crystal, space group, case, theory, remark, result
polar o-phase (Pca21) Hf0.5Zr0.5O2 (111) film with 8 layers of metal ions and vacuum on both sides, -, "polar axis c, Hf and Zr in alternate planes, with 4 × (O replaced by 2 F) on each face per 45 Å² cell", one-shot HSE06 on r2SCAN+rVV10 orbitals and geometries, not checked against measurements; the k-mesh can miss a band edge, VBM depth below the vacuum level of the negative polar face 9.59 eV; electron affinity of the negative polar surface 5.81 eV; theoretical band gap (counting any surface states) 3.8 eV
bare wurtzite ZnO(10-10), -, "ordered monolayer of the phosphonic acid C12H27O3P (R-PO(OH)2 → RPO3H* + H*, R = dodecyl, H* on a surface anion)", BEEF-vdW on rev-vdW-DF2 geometries, "not checked against measurements; a small difference, which magnifies errors", "incremental reaction energy per added molecule (2.39 → 2.98 nm⁻², negative if exothermic) -3.9 eV"
solid Al2Mg(acac)4(OiPr)4, -, "molecular crystal, space group Ccce, 2 formula units per primitive cell", rev-vdW-DF2, -, mean Al-O bond length 1.904 Å; mean Mg-O bond length 1.952 Å; mean bridged Al-Mg distance 2.919 Å; shortest intermolecular hydrogen–hydrogen contact distance 2.11 Å; closest approach of carbon and hydrogen atoms in different molecules 2.77 Å; shortest intermolecular carbon–carbon contact distance 3.36 Å
Si3N4/GaN (polar faces), -, Si atom (bonded to 4 N at 1.70 to 1.78 Å; 3.4 Å from the defect's centre; 3.2 Å into the amorphous Si3N4 from the interface at the N face (000-1) of GaN) at an N vacancy (charge +1; 4.0 Å into the amorphous Si3N4 from the interface at the N face (000-1) of GaN) in a stack, r2SCAN ΔSCF on HSE06 geometries, atoms' shifts narrowly missed their lab check; one small model of the interface; the frozen core made Si's shifts 12% too large in test molecules, Si 2p CLS vs. mean BE inside defect-free a-Si3N4 0.35 eV
gas-phase dissociation TeMe(OtBu) → Te(OtBu) + CH3, -, -, ωB97M-V//ωB97X-D3(BJ), not checked against measurements, "bond strength (BDE, 0 K) 2.23 eV"
4H-silicon carbide, -, "Si_C–F_i complex, on the hexagonal site of C, net spin 1 μB at charge 0 and 0 μB at charge -1", DD-r2SCAN, one charge is never the lowest (negative U); such values missed their lab check, full width at half maximum of the emission band at 0 K for electron capture at charge 0 0.46 eV; free-to-bound emission linewidth at 0 K (hole capture in charge state -1) 0.38 eV
Ge in place of one Ti atom 2.2 Å below the Ti(0001) surface, -, -, r2SCAN+rVV10 on rescaled rev-vdW-DF2 geometries, "the same calculation in rev-vdW-DF2 missed its lab check on pure metals; magnetic, but relaxed without spin", "substitution energy E_sub (Ge on the Ti site, elemental solid reference states) -1.46 eV; segregation energy relative to the equivalent site 4.5 Å below the surface (negative if this site is favored) 0.26 eV"
"Sc/W co-substituted rutile TiO2 (2 Sc and 1 W per 16 f.u., each replacing one Ti)", -, "lowest arrangement found, stress-free, space group Cm, the ideal rutile cell's axes a ≤ b", LDA, the same calculation in PBEsol on the r2SCAN+rVV10 structure missed its lab check; the rutile cell can't hold a distortion that may lower it, ε∞ along a 6.96; clamped-ion permittivity along the b axis 6.96; optical dielectric constant along the c axis 8.18
SiH(CH3)3 adsorbed on Mo(110) precovered with 2.3 (Cp) per nm², -, 1.75 nm² cell, rev-vdW-DF2, an adsorbed state may be short-lived, net Bader charge of the adsorbate -0.05 e; change in work function due to adsorption -0.12 eV; ω_max of the adsorbate (harmonic) 3023 cm^-1
magnesium oxide, "Fm-3m, no. 225", "point defect Ni_Mg, charge +1, spin 1/2, about D4h symmetry, nucleus: Mg with 6 O at 2.08 to 2.11 Å, 4.23 Å from the atom with the most spin, mean of 2 alike", HSE06, -, magnesium-25 quadrupole coupling constant eQV_zz/h 0.22 MHz; integrated spin magnetization in the atom's Voronoi volume 0.005 electrons; PAW-sphere s spin population of the atom 0.001 electrons; net p-electron spin within the atom's projector augmented-wave sphere 0.001 electrons; integrated d spin density inside the atomic PAW sphere 0.001 electrons
(0001)-oriented GaN whose top Ga sites are 75% NH2-covered and otherwise NH3-covered, -, "etch step *Ga + *NH2 + HCl(g) → *Ga-Cl + NH3(g) (HCl turning NH2 into NH3), 1.05 nm² cell", RPBE//r2SCAN+rVV10, not checked against measurements; a higher saddle may lie on the way; the polar slab has an unscreened field; the saddle covers only a later part of the step; the saddle covers only part of the step; the saddle may be that of another motion, reverse reaction barrier with the products still adsorbed 1.15 eV
monoclinic zirconia, "P21/c, no. 14", "point defect Ni_Zr, charge +2, spin 1, about C1 symmetry, nucleus: O with 1 Ni at 1.86 Å and 2 Zr at 2.11 to 2.17 Å, 2.59 Å from the atom with the most spin", r2SCAN on HSE06 geometries, "a lower, rearranged state exists; in a test radical the isotropic part was over 25% off the all-electron value", isotropic part of the ¹⁷O hyperfine tensor -3.86 MHz; uniaxial hyperfine constant b of the oxygen-17 nucleus (A∥ = a + 2b) -3.92 MHz
"one Al atom on a perfect, vacancy-free 1T-PtSe2 ML sheet (freestanding)", -, -, rev-vdW-DF2 on r2SCAN+rVV10 geometries, "the same calculation in r2SCAN+rVV10 missed its lab check; may not be converged; at its deepest site the atom has taken the place of one Pt, which it pushed off", depth of the deepest binding site below the free-atom energy (positive if bound) 3.81 eV
reaction Al(CH3)2(Cp)* → Al(CH3)(Cp)* + CH3* on Al-terminated Ni2Al3(10-11), -, -, r2SCAN+rVV10//rev-vdW-DF2, the same calculation in rev-vdW-DF2 missed its lab check, transition-state energy referenced to the vapor-phase reactant -1.42 eV
bare (111)-oriented aluminum surface, -, "Cl atom (bonded to Al of the surface; one of 2 alike) of reacted Cl2 (split into 2 × Cl (on Al)), coverage 0.91 per nm²", r2SCAN+rVV10, other products may be lower, Cl(adsorbate)-Al(surface) bond distance 2.18 Å; z coordinate relative to the highest non-hydrogen atom of the slab without adsorbate 2.6 Å
aqueous reaction H2O2 + Si(OH)3(OSi(OH)2(NHSiH3)) → SiH3(NH2) + Si(OH)2(OOH)(OSi(OH)3), -, "undissociated molecules at 1 mol/L in pure water, no explicit solvent", ωB97M-V/SMD//B3LYP-D4, checked against only a few measurements, reaction Gibbs energy ΔrG at 25 °C -11.7 kJ mol⁻¹; electronic energy change of the reaction -10.4 kJ mol⁻¹
niobium nitride, "Fm-3m, no. 225", "in shear on (001) along [100], other stresses relaxed", RPBE, "in r2SCAN the structure is unstable, or nearly so, even before it's strained", true (Cauchy) shear stress when sheared by 12.2% 6.85 GPa; true (Cauchy) shear stress when sheared by 14% 6.08 GPa
carbon, "Fd-3m, no. 227", "N_C–Sn_C complex, charge +1, atom: C with 1 N at 1.51 Å and 3 C at 1.51 to 1.57 Å, 1.5 Å from the defect", HSE06 ΔSCF on r2SCAN geometries, such values missed their lab check; one k-point can split like atoms by about 0.3 eV, C 1s binding energy shift with respect to the pristine bulk 2.30 eV
interstitial oxygen near the interfaces of a HfO2/SiO2 bilayer dielectric on Si(110), -, "1.1 Å into the amorphous HfO2 from interface 3, the second interface of SiO2 with HfO2, bonded to 3 Hf + 1 O at charge 0, bonded to 2 Hf at charge -2", HISS, one site in one model; one charge is only metastable; its depth differs with its charge; the same calculation in HSE06 missed its lab check, "ε(0/-2) − E_VBM, Si -0.44 eV; ε(-1/-2) − E_VBM, Si -0.55 eV"
a-InGaO (In:Ga = 1:2), -, "Ga atom (bonded to 4 O; 3.63 Å from the defect) at an O vacancy (charge +2; the missing O was bonded to 2 Ga; nearest metals Ga at 2.2 Å, Ga at 2.7 Å, Ga at 2.9 Å, In at 3.4 Å and In at 3.5 Å)", r2SCAN, "not checked against measurements; a learned potential made the glass; without the cell's charged background, about 0.2 eV higher per unit of positive charge; with the core hole its sign may differ", Ga 1s XPS binding energy shift (initial-state approximation) referenced to the mean of all Ga sites in the defect-free film 0.44 eV; initial-state Ga 1s core-level binding energy shift relative to the same atom in the defect-free structure 0.09 eV
CH3C(C)OH(ads) → CH2C(C)OH(ads) + H(ads) on the Ir(100) surface, -, -, rev-vdW-DF2, -, "C-H bond length in the transition state (breaking bond) 1.43 Å; imaginary frequency of the transition state (magnitude, rigid slab) 811 cm^-1; net Bader charge on the adsorbate in the activated complex -0.27 e; E_ZPE(TS) − E_ZPE(IS) -0.15 eV"
OH-covered amorphous SiO2 (4.1 nm⁻²), -, "etch step (*O)SiF3 + HCl(g) + H2O(g) → *OH + H2O(g) + SiClF3(g) (HCl breaking the last Si-O back bond, with H2O as the proton's relay; once the site has reacted with 2 HF), at a site where one Si atom starts bonded to F at 1.56, F at 1.57, F at 1.57, O at 1.60 Å, 1.45 nm² cell", RPBE//r2SCAN+rVV10, "not checked against measurements; a proton is already shared or passed in the adsorbed state; one patch of a glass that a learned potential made; one site of one small amorphous model; the surface is metastable, as it has a lower form", ΔEco-ads of the two molecules prior to reaction (negative means binding) -0.09 eV
the aqueous cleavage of the Sn-O bond of Sn(OH)-OSnOH (a cluster model of SnO) by F⁻, -, "3 further explicit waters, etchant at 1 mol/L, a path on which the metal first binds the new group", ωB97M-V/SMD//B3LYP-D4, "this method missed its lab check; the metal has fewer neighbors than in many solids, so may react far more easily than its film; the metal may hold too few waters; ωB97M-V's barriers on metals are below measured ones; forms with a further bridge, which can be much lower, were left out", "Gibbs free energy of activation ΔG‡ at 25 °C for the greatest climb from the reactants or any previously reached minimum 30.2 kJ mol⁻¹; log₁₀(k_TST/s⁻¹) per bond (25 °C, [etchant] = 1 M) 7.5"
gaseous B(NCO)3, -, name: tris(isocyanato)borane, binary-encounter-Bethe (BEB) theory on G0W0 levels//ωB97X-D3(BJ), not checked against measurements, Maxwellian EII rate coefficient at kT_e = 2 eV 1.3e-16 m³/s; Maxwellian EII rate coefficient at kT_e = 3 eV 1.5e-15 m³/s; Maxwellian EII rate coefficient at kT_e = 5 eV 1.2e-14 m³/s; Maxwellian EII rate coefficient at kT_e = 10 eV 7.8e-14 m³/s
InF3(01-12) facet, -, "ligand transfer F* + Al(C2H5)3 → C2H5* + AlF(C2H5)2, which hands C2H5 to a top In atom (originally bonded to 6 F), 1.17 nm² cell", r2SCAN+rVV10, this method missed its lab check on barriers; a lower path may exist; a more strongly bound state lies off this path; the saddle may be that of another motion, largest cumulative energy rise from any state to a later one on the reaction and desorption pathway 1.76 eV
tantalum carbide, "Fm-3m, no. 225", point defect Fe_Ta, optB86b-vdW on r2SCAN geometries, -, local magnetic moment on Fe 2.60 μ_B
BN, F-43m, interstitial Au, DD-RSH-CAM, a lower state may be missing; a further charge may be stable; the guest may have taken a host atom's site; this method missed its lab check, lowest stable charge state -1 e
aqueous cleavage of the Si-Si bond of SiF3-SiH2CH3 (a cluster model of carbon-doped silicon) by F⁻, -, "3 further explicit waters, etchant at 1 mol/L, associative path", PBE0-D3(BJ)/SMD//B3LYP-D4, this method missed its lab check, "Gibbs free energy of activation ΔG‡ at 25 °C for the greatest climb from the reactants or any previously reached minimum 98.0 kJ mol⁻¹; log₁₀(k_TST/s⁻¹) per bond (25 °C, [etchant] = 1 M) -4.4"
"bare Si(100), with buckled dimers (p(2×2))", -, "gain peak (mostly the antisymmetric C-H stretch of CH3 bonded to N; the higher in wavenumber of 2 such) in the infrared difference spectrum (after less before, reacting groups only, field normal to the surface, 20 cm-1 line width) of the step HfCp(NMe2)3 → Hf(C5H5)(NMe2)2* + NMe2*, 1.2 nm² cell", r2SCAN+rVV10, not checked against measurements; the product may have lower forms, IR intensity gained per cell (single-line equivalent at equal height) 1.3 km/mol
zinc-blende GaP, F-43m, "vacancy of Ga next to interstitial H, charge 0, spin 1, about C3v symmetry, nucleus: P with 4 Ga at 2.36 to 2.38 Å, 3.91 Å from the atom with the most spin, mean of 6 alike", PBEsol on HSE06 geometries, -, integrated spin magnetization in the atom's Voronoi volume 0.044 electrons
α-alumina, -, "point defect Tc_Al, net spin 2 μB at charge +2 and 3 μB at charge +1", r2SCAN, such values missed their lab check, "Franck–Condon relaxation energy in charge state +2 after a vertical transition from charge state +1 0.92 eV; Huang-Rhys parameter for charge state +2, from the relaxed geometry of charge state +1 11; effective vibrational energy ħΩ of the charge +2 state along the +2/+1 configuration coordinate 70 meV; Franck–Condon relaxation energy in charge state +1 after a vertical transition from charge state +2 1.05 eV; Huang-Rhys parameter for charge state +1, from the relaxed geometry of charge state +2 12; effective vibrational energy ħΩ of the charge +1 state along the +2/+1 configuration coordinate 75 meV"
clean (110)-oriented GaAs surface, -, "C atom (bonded to H and 2 C; C-C 1.38 to 1.43 Å) of intact adsorbed Pt(MeCp)Me3, coverage 0.74 per nm²", r2SCAN on r2SCAN+rVV10 geometries, "partly dissociated, with a bond stretched by over 18%", "C Bader charge (ground state) -0.11 e; Bader atomic charge q(C) in the core-hole final state, hole charge counted -1.22 e; extra electrons in the adsorbate's Bader volumes with the core hole relative to the ground state (overestimate of charge transfer) 0.27"